DFT results

Compound  System  Functional  Remark  Result
atomic H adsorbed on Mo(111)  -  rev-vdW-DF2  this method missed its lab check  formation energy w.r.t. H2 gas -0.56 eV
adsorbed CoI on Co(0001)  -  r²SCAN+rVV10//rev-vdW-DF2  the same calculation in rev-vdW-DF2 missed its lab check  ΔEf (vs. Co(s), HI(g), H2(g)) -1.27 eV
Al(N(CH3)2)(Me-amd) adsorbed on Al/Sc-terminated Al3Sc(111)  Me-amd: N,N'-dimethylacetamidinate  RPBE//rev-vdW-DF2  the same calculation in rev-vdW-DF2 missed its lab check  ΔE_form (ref. Al(s), CH4(g), NH3(g), H2(g)) 6.08 eV
near-interface interstitial H atom in the pseudomorphic Al0.25Ga0.75N-on-GaN(0001) stack  0.1 Å into the Al0.25Ga0.75N from interface 2, the N face, (000-1), of GaN against Al0.25Ga0.75N, bonded to 1 Ga + 1 N at charge +1, bonded to 1 Al + 2 Ga at charge -1, Fermi level at the VBM of GaN, against H2 molecules  HISS  one site in one model; not checked against measurements  formation energy for a defect charge of 0 3.10 eV; formation energy for a defect charge of -1 5.36 eV
Al self-adatom on fcc Al(311)  unreconstructed surface  RPBE  not checked against measurements  formation energy, with the bulk as the reference state 0.19 eV
Rh(111)-adsorbed SiHN(C(CH3)(NCH3))(CH3)  -  r²SCAN+rVV10//rev-vdW-DF2  the same calculation in rev-vdW-DF2 missed its lab check; some starts fell apart, so it may be short-lived; the slab's lower magnetic state isn't used  reaction energy of formation from gaseous CH4, NH3, SiH4 and H2 1.42 eV
substitutional nitrogen impurity (N_O) in amorphous InGaZnO4 prepared by melt quenching at 3 K/ps  O site with Zn–O = 1.99 Å and In–O = 2.03, 2.05 Å before defect formation, EF = E_CBM, chemical potentials from ½N2 and ½O2  HISS  a learned potential made the glass; not checked against measurements, and a related check on crystals missed; one site in one model  energy of formation for charge state +1 6.42 eV; energy of formation for charge state -1 3.79 eV
Al(N(CH3)2)Cl adsorbed on Al-terminated γ-TiAl(110)  -  rev-vdW-DF2  this method missed its lab check  E_form (ref. Al(s), CH4(g), NH3(g), HCl(g), H2(g)) -1.44 eV
W(C6H6) adsorbed on W(110)  -  rev-vdW-DF2  this method missed its lab check  ΔEf (vs. W(s), CH4(g), H2(g)) 5.65 eV
nitrogen-on-oxygen substitutional defect in amorphous indium-gallium-zinc oxide (In:Ga:Zn molar ratio of 2:1:1)  where the host O had bonds of 1.97 Å to Zn and 2.16, 2.18 and 2.26 Å to In, Fermi level at the bottom of the conduction band, with respect to 1/2 N2 and 1/2 O2  HISS  a learned potential made the glass; not checked against measurements, and a related check on crystals missed; one site in one model  energy of formation for charge state +1 6.58 eV; energy of formation for charge state -1 3.91 eV
Ru(cyclo[CH2CHCHCHCHCH])(CO)3 surface species on (10-15)-oriented ruthenium  -  r²SCAN+rVV10//rev-vdW-DF2  the same calculation in rev-vdW-DF2 missed its lab check  ΔE_form (ref. Ru(s), CH4(g), H2O(g), H2(g)) 8.33 eV
Ni(CH2CHCH)* on Al/Ni-terminated NiAl(110) precovered with 6.4 Al(CH3)/nm²  A = 0.94 nm²  rev-vdW-DF2  this method missed its lab check on clean surfaces; the layer rearranges into a higher form than its reference, and a lower one may exist; an adsorbed state may be short-lived  ΔEf (vs. Ni(s), CH4(g), H2(g)) 4.40 eV; coverage-induced change in adsorption energy from the clean surface (positive if weaker) 0.54 eV